First-principles data

B-on-Si defect in atomic layer 2 (site 2, next to 4 Si atoms) of the Si/amorphous Hf0.50Si0.50 junction, sample 1; r²SCAN; volume added by the dopant -10.4 Å³; energy left once the dopant is taken out 0.00036 eV; volume change left once the dopant is taken out, in size 0.077 Å³
As for Ge in the film (site 6, with 5 Ti and 2 Si as neighbours) at a contact of amorphous Ti0.50(Si,Ge)0.50 on Si0.5Ge0.5, sample 6; r²SCAN; volume added by the dopant 0.364 Å³; energy left once the dopant is taken out 0.0013 eV; volume change left once the dopant is taken out, in size 0.12 Å³
Sb-on-Si defect in atomic layer 5 (site 3, next to 4 Si atoms) of the Si/amorphous Ni0.50Si0.50 junction, sample 4; r²SCAN; volume added by the dopant 8.18 Å³; energy left once the dopant is taken out 0.00028 eV; volume change left once the dopant is taken out, in size 0.033 Å³
B-on-Si defect in atomic layer 4 (site 1, next to 4 Si atoms) of the Si/amorphous Ti0.50Si0.50 junction, sample 23; r²SCAN; volume added by the dopant -11.2 Å³; energy left once the dopant is taken out 0.00032 eV; volume change left once the dopant is taken out, in size 0.061 Å³
Si/amorphous Ti0.50Si0.50 interface (sample 1) with Sb in place of Si at site 4 of layer 1 (neighboring atoms: 4 Ti and 3 Si); r²SCAN; volume added by the dopant 10.3 Å³; energy left once the dopant is taken out 0.00072 eV; volume change left once the dopant is taken out, in size 0.0072 Å³
B for Si in plane 3 (site 1, with 2 Ge and 2 Si as neighbours) at a contact of amorphous Ti0.62(Si,Ge)0.38 on Si0.5Ge0.5, sample 1; r²SCAN; volume added by the dopant -12.0 Å³; energy left once the dopant is taken out 0.00085 eV; volume change left once the dopant is taken out, in size 0.30 Å³
C substituting for Ge on the film side of the interface between Si0.5Ge0.5 and amorphous Ti0.50(Si,Ge)0.50 (sample 17, site 1, coordinated by 3 Ge and 1 Si); r²SCAN; volume added by the dopant -19.8 Å³; energy left once the dopant is taken out 0.0022 eV; volume change left once the dopant is taken out, in size 0.31 Å³
a-Ti0.50(Si,Ge)0.50/Si0.5Ge0.5 interface with S replacing Si in the amorphous film (site 1, neighboring 3 Ge and 1 Si, wide sample 1); r²SCAN; volume added by the dopant 1.10 Å³; energy left once the dopant is taken out 0.00067 eV; volume change left once the dopant is taken out, in size 0.19 Å³
C-on-Si defect in atomic layer 3 (site 2, next to 4 Si atoms) of the Si/amorphous Ti0.50Si0.50 junction, sample 26; r²SCAN; volume added by the dopant -14.5 Å³; energy left once the dopant is taken out 0.00084 eV; volume change left once the dopant is taken out, in size 0.21 Å³
As for Si in plane 4 (site 1, with 4 Si as neighbours) at a contact of amorphous Ti0.50Si0.50 on Si, sample 3; r²SCAN; volume added by the dopant 5.42 Å³; energy left once the dopant is taken out 0.0018 eV; volume change left once the dopant is taken out, in size 0.081 Å³
P-on-Si defect in atomic layer 2 (site 1, next to 4 Si atoms) of the Si/amorphous Ti0.50Si0.50 junction, sample 14; r²SCAN; volume added by the dopant -0.510 Å³; energy left once the dopant is taken out 0.00068 eV; volume change left once the dopant is taken out, in size 0.069 Å³
substitutional In on Si site 1 (3 Ge and 1 Si neighbors) in layer 3 of the a-Ti0.33(Si,Ge)0.67/Si0.5Ge0.5 interface (sample 4); r²SCAN; volume added by the dopant 3.64 Å³; energy left once the dopant is taken out 0.00079 eV; volume change left once the dopant is taken out, in size 0.15 Å³
Si/amorphous Ti0.50Si0.50 interface (sample 7) with Sn in place of Si at site 1 of layer 1 (neighboring atoms: 3 Ti and 3 Si); r²SCAN; volume added by the dopant 8.13 Å³; energy left once the dopant is taken out 0.025 eV; volume change left once the dopant is taken out, in size 3.1 Å³
P-on-Si defect in atomic layer 3 (site 2, next to 4 Si atoms) of the Si/amorphous Zr0.50Si0.50 junction, sample 2; r²SCAN; volume added by the dopant -5.82 Å³; energy left once the dopant is taken out 0.11 eV; volume change left once the dopant is taken out, in size 7.6 Å³
Al replacing Si in atomic layer 2 of the interface between amorphous Ti0.50(Si,Ge)0.50 and Si0.5Ge0.5 (site 1, coordinated to 2 Ge and 2 Si, wide sample 7); r²SCAN; volume added by the dopant 0.258 Å³; energy left once the dopant is taken out 0.0014 eV; volume change left once the dopant is taken out, in size 0.28 Å³
In for Si in plane 2 (site 4, with 1 Ti and 4 Si as neighbours) at a contact of amorphous Ti0.50Si0.50 on Si, sample 19; r²SCAN; volume added by the dopant 7.42 Å³; energy left once the dopant is taken out 0.00047 eV; volume change left once the dopant is taken out, in size 0.0089 Å³
P dopant occupying Si site 3 in the film of an a-Ti0.50(Si,Ge)0.50-on-Si0.5Ge0.5 contact (coordination 3 Ti + 1 Ge + 2 Si, sample 17); r²SCAN; volume added by the dopant -2.34 Å³; energy left once the dopant is taken out 0.00048 eV; volume change left once the dopant is taken out, in size 0.31 Å³
P for Ge in the film (site 3, with 5 Ti and 2 Ge as neighbours) at a contact of amorphous Ti0.50Ge0.50 on Ge, sample 1; r²SCAN; volume added by the dopant -2.49 Å³; energy left once the dopant is taken out 0.00 eV; volume change left once the dopant is taken out, in size 0.023 Å³
As for Si in plane 4 (site 1, with 4 Si as neighbours) at a contact of amorphous Co0.50Si0.50 on Si, sample 1; r²SCAN; volume added by the dopant 1.41 Å³; energy left once the dopant is taken out 0.00060 eV; volume change left once the dopant is taken out, in size 0.19 Å³
Sb substituting for Ge in plane 2 (site 4, 3 Ge and 1 Si neighbors) at the a-Ti0.33(Si,Ge)0.67/Si0.5Ge0.5 interface, sample 1; r²SCAN; volume added by the dopant 7.02 Å³; energy left once the dopant is taken out 0.00015 eV; volume change left once the dopant is taken out, in size 0.11 Å³
Si/amorphous Ti0.50Si0.50 interface (sample 9) with Ga in place of Si at site 4 of layer 2 (neighboring atoms: 2 Ti and 4 Si); r²SCAN; volume added by the dopant -0.481 Å³; energy left once the dopant is taken out 0.0011 eV; volume change left once the dopant is taken out, in size 0.038 Å³
Al for Si in the film (site 20, with 6 Ti and 4 Si as neighbours) at a contact of amorphous Ti0.50Si0.50 on Si, wide sample 3; r²SCAN; volume added by the dopant 2.71 Å³; energy left once the dopant is taken out 0.0018 eV; volume change left once the dopant is taken out, in size 0.24 Å³
B-on-Si defect in atomic layer 2 (site 1, next to 4 Si atoms) of the Si/amorphous Ni0.50Si0.50 junction, sample 1; r²SCAN; volume added by the dopant -9.27 Å³; energy left once the dopant is taken out 0.0017 eV; volume change left once the dopant is taken out, in size 0.14 Å³
gallium in place of germanium at site 6, coordinated to 7 Ti and 2 Si, inside the amorphous Ti0.62(Si,Ge)0.38 layer contacting the Si0.5Ge0.5 substrate (sample 4); r²SCAN; volume added by the dopant 0.532 Å³; energy left once the dopant is taken out 0.00043 eV; volume change left once the dopant is taken out, in size 0.19 Å³
As for Ge in plane 3 (site 4, with 4 Si as neighbours) at a contact of amorphous Ni0.50(Si,Ge)0.50 on Si0.5Ge0.5, sample 2; r²SCAN; volume added by the dopant 1.38 Å³; energy left once the dopant is taken out -0.0024 eV; volume change left once the dopant is taken out, in size 0.40 Å³
substitutional Sn on Si site 1 (3 Ge and 1 Si neighbors) in layer 5 of the a-Ti0.50(Si,Ge)0.50/Si0.5Ge0.5 interface (sample 13); r²SCAN; volume added by the dopant 8.16 Å³; energy left once the dopant is taken out 0.00016 eV; volume change left once the dopant is taken out, in size 0.23 Å³
Sn-on-Si defect in atomic layer 2 (site 1, next to 4 Si atoms) of the Si/amorphous Ni0.50Si0.50 junction, sample 4; r²SCAN; volume added by the dopant 6.25 Å³; energy left once the dopant is taken out 0.00073 eV; volume change left once the dopant is taken out, in size 0.17 Å³